Calculated properties

Crystal; Symmetry; System; Method; Remark; Defect formation enthalpy ΔHf [eV]
Ga2AlN3; P-4m2; neutral N vacancy (site 1 of 3), 48-atom cell, from the pure elements; r2SCAN+D3(BJ); doubtful: the cell isn't fully relaxed; 4.3
Hf2V3Rh intermetallic; R-3m; neutral Rh on the Hf site (Rh_Hf), 24-atom cell, chemical potentials of the pure elements; r²SCAN; -; 0.9
cesium gold bromide (Cs4AuBr3); Cmmm; neutral vacancy on the Au sublattice (V_Au), 32-atom cell, chemical potentials of the pure elements; r²SCAN; -; 0.8
magnesium cadmium zinc sulfide (Mg2CdZn3S6); Cm; neutral vacancy on the Zn sublattice (V_Zn) (site 1 of 3), 48-atom cell, chemical potentials of the pure elements; GGA-PBEsol; doubtful: it relaxed to a cell whose proportions differ from the given one's by over 8%; 4.5